Simulation summary

TiN(111) surface with 1 ML of F at the lattice positions of the next N layer, reaction F* + MoCl5 → Cl* + MoFCl4, 0.93 nm² cell, gas at 10 Pa by transition-state theory on r2SCAN+rVV10 (remark: this method missed its lab check on sticking probabilities; an approximate top, which may be no true saddle; with estimated vibrations) → log10 of the net rate per site in s⁻¹ at 150 °C, ignoring competing reactions -3.1, log10 of the net rate per site in s⁻¹ at 250 °C, ignoring competing reactions -2.7, log10 of the net rate per site in s⁻¹ at 350 °C, ignoring competing reactions -2.5, log10 of the net rate per site in s⁻¹ at 450 °C, ignoring competing reactions -2.3
bare Cu(111), reaction [C8H20NSi]* + Ru(EtCp)2 → EtCp* + [C8H20NSi]Ru(EtCp)* (Ru(EtCp)2 = bis(ethylcyclopentadienyl)ruthenium) at a full inhibitor layer of butyl(dimethylamino)dimethylsilane (bound by SiMe2(nBu)(NMe2) → SiC8H20N* + ½ H2; 1.3 per nm²), 1.48 nm² cell by rev-vdW-DF2//r2SCAN+rVV10 (remark: not checked against measurements) → reaction energy to the adsorbed products, relative to the separated reactants 1.78 eV